First-principles data

calcium aluminum germanide Ca3Al2Ge2 in No. 71; r2SCAN; V/N 24.8 Å^3/atom
ordered PbZr0.75Ti0.25O3 in No. 6; r²SCANh; V/N 14.1 Å^3/atom